Hf7SrC8 (Fmmm, no. 69), closely spaced dopants by DFT (r2SCAN) → D(E) averaged from about 0.4 eV below to about 0.4 eV above EF 0.294 states/eV per atom
Hf2CSn (R3m, no. 160), Va_Hf[0] (site 1 of 2), supercell of 28 atoms by optPBE-vdW → D(E) averaged from about 0.4 eV below to about 0.4 eV above EF 0.349 states/eV per atom